We ran vdW-DF3-opt2 on Ga at the Ti position in delta-NTi (1 in 16) (remark: doubtful: it includes the strain energy of another functional's geometry) and found that its energy of substitution is 4.50 eV.